[r2SCAN+rVV10] SiBr4 adsorbed on the clean RuAl(110) surface, coverage 1.00 × 10¹⁴ cm⁻², molecular state (remark: at best metastable, as a reacted form is lower in r2SCAN+rVV10): closest bonding distance of adsorbate Br to surface Ru = 2.65 Å, maximum change in Br–Si bond length upon adsorption = 0.047 Å
[DD-PBE0 on HSE06 geometries] β-Ga2O3 in C2/m, Cu on Ga's site, charge 0, spin 1, on the Ga site with 6 O at a mean 2.00 Å, about Cs symmetry, nucleus: O with 2 Ga at 1.83 Å and 1 Cu at 1.94 Å, 1.94 Å from the atom with the most spin: ¹⁷O isotropic hyperfine coupling constant = -39.2 MHz, ¹⁷O anisotropic HFCC A_aniso (A∥ = A_iso + 2A_aniso) = -9.50 MHz, nuclear quadrupole coupling constant of ¹⁷O = 7.51 MHz, local spin population from Voronoi analysis = 0.105 electrons
[binary-encounter-Bethe (BEB) theory on Hartree-Fock orbitals with an ωB97M-V threshold] gaseous Zr(vinyl)(OMe)3, name: trimethoxo(vinyl)zirconium (remark: not checked against measurements; Hartree-Fock's electronic state may differ from DFT's): total electron-impact ionization cross section at 10 eV = 0.177 Å², total electron-impact ionization cross section at 12 eV = 0.780 Å², total electron-impact ionization cross section at 15 eV = 2.76 Å², total electron-impact ionization cross section at 20 eV = 6.93 Å², total electron-impact ionization cross section at 30 eV = 13.7 Å², total electron-impact ionization cross section at 50 eV = 19.8 Å²
[RPBE ΔSCF on r2SCAN+rVV10 geometries] bare Rh(111), surface Rh atom (bonded to 9 Rh, and to C of the adsorbate; 0.1 Å above the adsorbate-free surface's top heavy atom) beside intact adsorbed pyridine, coverage 1.01 per nm² (remark: its lab check passed, but had no case like this): Rh 3d5/2 core-level binding energy (CLBE, Fermi-level reference, aligned to one measured peak) = 306.83 eV, ΔEB(Rh 3d5/2) relative to the substrate line = -0.39 eV
[LAK on r2SCAN geometries] a-GaZnO (Ga:Zn = 2:1), Zn atom (bonded to 3 O; 2.58 Å from the defect) at interstitial H (charge -1; as a hydroxyl; nearest metals Zn at 2.6 Å, Zn at 2.6 Å, Zn at 2.6 Å, Zn at 2.7 Å and Zn at 2.7 Å) (remark: such values missed their lab check; a learned potential made the glass; metals trap two of the electrons, and in HSE06 such forms are almost never as stable as charge +1; includes a lasting rearrangement of the glass): C_Q (e²qQ/h) of ⁶⁷Zn = -21.9 MHz
[ωB97M-V//ωB97X-D3(BJ)] dissociative (e,2e) reaction of gas-phase MnOF leading to neutral MnF and the O⁺ ion (remark: not checked against measurements; unsure, as CCSD(T) disagrees; spin-contaminated): Eth (thermochemical, 0 K) = 17.82 eV
[HSE06 hybrid DFT] N_O defect in a-In-Ga-Zn-O with a cation ratio of In:Ga:Zn = 1:3:2, on a host O site, original nearest neighbours Ga (1.86 Å), Ga (1.89 Å) and In (2.19 Å) (remark: a learned potential made the glass; not checked against measurements, and a related check on crystals missed; one site in one model): O vacancy filling energy relative to ½N2 (q = 0 empty, q = -1 filled, EF at the CBM, negative if exothermic) = -0.64 eV, O vacancy filling energy relative to ½N2 (q = +2 empty, q = -1 filled, EF at the CBM, negative if exothermic) = -1.57 eV
[PBEsol on HSE06 geometries] a-Al2O3 on a-In3GaZn2O8, model's 2 O atoms bonded to four In in the amorphous In3GaZn2O8 in a stack (remark: atoms' shifts narrowly missed their lab check; one small model of the interface): ⟨ΔEB⟩ of O 1s (initial state, zero at the mean line inside the amorphous In3GaZn2O8) = 0.05 eV, minimum initial-state ΔBE(O 1s) vs. mean line in the a-In3GaZn2O8 interior = -0.02 eV, highest initial-state O 1s binding energy shift with respect to the average inside the a-In3GaZn2O8 = 0.12 eV